Simulation summary

We ran r²SCAN on Ba2NiSi3 (P-62m) and found that its energy of formation is -0.55 eV per atom.